Calculated properties

Calculations on CH3Cl on the Al/Cu-terminated η2-CuAl(001) surface, with a the longest and b the shortest cell axis with optB88-vdW//rev-vdW-DF2 (remark: the same calculation in rev-vdW-DF2 missed its lab check on binding energies) yield a ΔG of adsorption at 200 °C and a pressure of 10 Pa, harmonic adsorbate model of 0.58 eV, a ΔG of adsorption at 300 °C and a pressure of 10 Pa, harmonic adsorbate model of 0.79 eV and a ΔG of adsorption at 400 °C and a pressure of 10 Pa, harmonic adsorbate model of 0.99 eV.

Calculations on interstitial hydrogen near the interface between amorphous SiO2 and monolayer MoS2 (5.1 Å into the amorphous SiO2 from interface 2, bonded to 1 O at charge +1, bonded to 1 Si at charge -1) with HSE06+D3(BJ) (remark: one site in one model; one charge is only metastable; its depth differs with its charge; this method missed its lab check; includes rebonding) yield a mass-weighted displacement ΔQ between charge states +1 and 0 of 6.4 amu^½ Å.